| Formula | Space group | Functional | Shear sound speed (polycrystalline) [km s⁻¹] | Elastic Debye temperature θD [K] |
|---|---|---|---|---|
| Ag2In2TeSe3 | C2 | PET-MAD-S 1.6+D3(BJ) (machine-learned potential) | 1.382 | 151.7 |
| hexagonal Ir6CrMn | P-6m2 | SevenNet-0 (machine-learned potential) | 1.961 | 274.8 |
| tetragonal Sn2In2RuMn | P4212 | MACE-MPA-0 (machine-learned potential) | 2.096 | 255.0 |
| orthorhombic CdZn2CuTiMg2Si2 | Amm2 | PET-MAD-S 1.6 (machine-learned potential) | 2.875 | 376.4 |
| monoclinic Cd3PbSe2S2 | Cm | DFT (r2SCAN) | 1.402 | 154.7 |
| hexagonal Ni3Co3V | P63/m | DFT-PBEsol | 3.495 | 529.2 |
| tetragonal Ir3NiMo2Hg2 | I4mm | DFT (r2SCAN) | 2.214 | 296.1 |
| orthorhombic WMoTi2Ge4Si4 | C222 | PET-OMAD-S (machine-learned potential) | 3.753 | 509.8 |